Task: estimate the transition-state theory on r²SCAN+rVV10 result for the reaction O-ZnMe* + H → O-Zn(CH2)* + H2 (hydrogen abstraction by a radical; following O-H* + ZnMe2 → O-ZnMe* + CH4; the grafted Zn is bonded to one O of the surface) on α-cristobalite SiO2(101) with 4.9 single silanols per nm² (1.63 nm² cell) (remark: not checked against measurements).
Answer: log10 of the reaction rate per free site in s⁻¹ from the gas at 1 Torr and 100 °C 4.1, log10 of the reaction rate per free site in s⁻¹ from the gas at 1 Torr and 200 °C 4.2, log10 of the reaction rate per free site in s⁻¹ from the gas at 1 Torr and 300 °C 4.2 and log10 of the reaction rate per free site in s⁻¹ from the gas at 1 Torr and 400 °C 4.3